Q: What does ωB97X-D3(BJ) give for the reactant complex of the gas-phase oxidative addition Rh(C2H4)(acac) + PH3 → RhH(C2H4)(acac)(PH2) (singlet; acac: acetylacetonate)?
A: The ΔS with respect to the free reactants at 298 K and 1 bar is -151.1 J/(mol K) and the Hirshfeld group charge Q of the atoms originating from the first reactant is -0.15 e.

Task: estimate the DD-PBE0 on HSE06 geometries result for a N_O-Al_Y pair in bixbyite yttrium oxide (charge 0, spin 1/2, on the Y site with 6 O at a mean 2.28 Å, about C1 symmetry, nucleus: Y with 5 O at 2.17 to 2.36 Å and 1 N at 2.56 Å, 2.56 Å from the atom with the most spin).
Answer: Voronoi atomic spin population ρ 0.022 electrons

Task: estimate the r2SCAN result for a Zr_Hf-Ba_Hf pair in monoclinic hafnium oxide (charge -2, atom: Zr with 7 O at 1.93 to 2.28 Å, part of the defect).
Answer: ground-state q_Bader(Zr) 2.62 e

Q: What does r2SCAN give for an In atom (bonded to 5 O and 1 H; to 6 O without the defect; 2.32 Å from the defect) at an O vacancy holding one H (charge +1; as H on metal; the missing O was bonded to 2 In, 1 Ga and 1 Zn; nearest metals Ga at 1.8 Å, Zn at 2.3 Å, In at 2.6 Å, In at 2.9 Å and In at 3.1 Å) in amorphous indium gallium zinc oxide with an atomic ratio of In:Ga:Zn = 3:1:1 (remark: such values missed their lab check, which had only other elements; a learned potential made the glass)?
A: The indium-115 quadrupolar coupling C_Q is -262 MHz and the EFG asymmetry parameter η is 0.62.

Q: What does HSE06 give for substitutional potassium on the zinc site in wurtzite ZnO (charge 0, spin 1/2, about Cs symmetry, nucleus: Zn with 4 O at 1.95 to 1.98 Å, 4.67 Å from the atom with the most spin, mean of 2 alike) (remark: the isotropic part lacks core polarization)?
A: The a_iso(⁶⁷Zn) is -2.25 MHz and the axial hyperfine parameter b(⁶⁷Zn) (where A∥ = a + 2b) is 0.50 MHz.

Q: What does DD-PBE0 on HSE06 geometries give for Bi on Al's site in α-Al2O3 in R-3c (charge -1, spin 1/2, about C3 symmetry, nucleus: Bi with 3 O at 2.14 Å, part of the defect and with the most spin) (remark: the isotropic part lacks core polarization)?
A: The A_iso(²⁰⁹Bi) is -1303 MHz and the b for ²⁰⁹Bi (A∥ = a + 2b) is 969 MHz.

Task: estimate the rev-vdW-DF2 result for Ir(hfac)(CO)2 adsorbed on Ir(211) precovered with 7.7 NH per nm² (1.82 nm² cell, hfac: hexafluoroacetylacetonate) (remark: an adsorbed state may be short-lived; it may split as it lands).
Answer: minimum Ir(ads)-Ir(surf) bond distance 2.74 Å, shortest interfacial C–Ir bond, adsorbate C to surface Ir 1.94 Å, length of the longest Ir-C bond within the adsorbed species 2.08 Å, length of the longest C-O bond within the adsorbed species 1.28 Å, length of the longest Ir-O bond within the adsorbed species 2.10 Å and longest C-C bond length in the adsorbate 1.53 Å

Task: estimate the HSE06 + one-dimensional multiphonon theory result for a H_i-Si_N pair in beta-silicon nitride (3-coordinate N site, mean N–Si bond length 1.73 Å, spin-only moments 0 μB (charge +2) and 1 μB (charge +1), charge +1 in a higher-lying local minimum) (remark: one charge is never the lowest (negative U); the pair isn't bound at some charges; other routes probably dominate; depends on where the coupling is taken; such values missed their lab check badly, and real capture can be far faster).
Answer: direct MPE electron capture cross section at 300 K (initial charge +2) 2.2e-20 cm², direct MPE electron capture cross section at 150 K (initial charge +2) 3.2e-20 cm², direct MPE electron capture cross section at 450 K (initial charge +2) 2.7e-20 cm², electron trapping coefficient at 300 K via direct multiphonon emission, trap charge state +2 prior to capture 3e-13 cm³/s and thermal activation energy of σ_n near 300 K, electron capture at q = +2 0.00 eV